First-principles data

Compound & Space group & System & Method & Remark & Result \\
\hline
hydroxylated ($\bar{1}$11) face of monoclinic-phase HfO$_{2}$ bearing 2.3 terminal and 2.3 bridging OH groups per square nanometer & - & C atom (in C3H7Cl2Si; bonded to 2 H, C and Si) of reacted Si(nPr)Cl3 (split into C3H7Cl2Si (on Hf and O) and Cl (on Hf)), areal coverage of 0.76 per square nanometer & r²SCAN+rVV10 & other products may be lower & C–H bond length 1.10 angstrom; d(C–C) 1.54 angstrom; C–Si bond length 1.84 angstrom; height along the surface normal, measured from the adsorbate-free slab's topmost heavy atom 2.8 angstrom \\
monoclinic ZrO$_{2}$ & P2$_{1}$/c, No. 14 & hydrogen in an interstitial position adjacent to yttrium on the zirconium site, charge 0, C1 symmetry, local vibrational mode: the 2nd highest of 2, a bend or wag of H across its bond to O & r2SCAN meta-GGA & - & harmonic frequency ω 883 cm-1; harmonic LVM frequency with one ¹⁶O located 0.97 Å from the defect H replaced by ¹⁸O 880 cm-1 \\